Simulation summary

3R-molybdenum(IV) sulfide, 2D sheet, layer number N = 1
functional: PBE+D2
hole effective mass m<sub>h</sub>* harmonically averaged over directions: 0.579 m_0

sodium hexafluoroarsenate (NaAsF<sub>6</sub>), (001)-cut slab, about 8 Å thick, orientation given in the ordered crystal's axes, with bromine in place of the outermost fluorine
functional: HSE
ionization potential (IP): 8.45 eV

beta-TaNO in P2<sub>1</sub>/c, (010) slab, film thickness 7.6 Å
functional: GGA-PBE
nearest-neighbor distance averaged over all atoms: 1.972 Å
film thickness measured between the outermost atomic centers: 6.527 Å
smallest interatomic separation: 1.896 Å

SnPtSe<sub>4</sub> in P2<sub>1</sub>/m, 2D sheet, layer count 2
functional: rev-vdW-DF2
nearest-neighbor distance averaged over all atoms: 2.589 Å
distance between the outermost atomic planes: 9.173 Å
average layer-to-layer distance: 5.789 Å